First-principles data

compound & space group & theory & enthalpy of formation [eV per atom] \\
\hline
Tb₂PrK₃O₆ & C2/m, no. 12 & r2SCAN & -2.93 \\
IrRb₂BrCl₅ & I4mm, no. 107 & r2SCAN+rVV10 & -1.45 \\
NiFeLaAs₂ & I4̄m2, no. 119 & r2SCAN & -0.81 \\
SnTi & Pnma, no. 62 & r2SCAN & -0.19 \\
In₃CuPt₂Sc₃ & P6̄2m, no. 189 & r2SCAN & -0.88 \\
Pd₂BaSb₂ & P4/nmm, no. 129 & r2SCAN & -0.87 \\
InCu₂Y₂ & Cmmm, no. 65 & r2SCAN & -0.43 \\
BaGaPaO5 & C2/c & r2SCAN & -3.17 \\
In₅Ir₃Ca₂ & Cmc2₁, no. 36 & r2SCAN & -0.45 \\
Zr2CdIn & Cmmm & r2SCAN & -0.30 \\
Yb₄Si₂O₇S₃ & I4₁/amd, no. 141 & r2SCAN & -2.88 \\
Cu₃Bi₄SrO₁₂ & Im3̄, no. 204 & r2SCAN+U & -1.25 \\
GaPd₅Sc₂ & Pbam, no. 55 & r2SCAN & -0.89 \\
Nb12MoAl3 & Pmmm & r2SCAN & -0.20 \\
Fe2Pd8Ge & C2/m & r2SCAN & -0.22 \\
Ga5As3S3 & Pmm2 & r2SCAN & -0.60 \\